1. TiSi$_4$C$_5$ [Imm2, #44]: DFT-HSE06 calculated band-gap energy 2.07 eV
2. W4S3Se5 [P3m1], -2.4% biaxial strain in the (0001) plane: rVV10 calculated band-gap energy 0.43 eV
3. KNa$_2$SbO$_4$ [I$\bar{4}$2m, #121]: DFT (LDA) cell volume per atom 15.2 Å³ per atom
4. ordered In$_{0.2}$Al$_{0.8}$Sb$_{0.4}$P$_{0.6}$ [Cm, #8]: r²SCAN+SOC cell volume per atom 24.7 Å³ per atom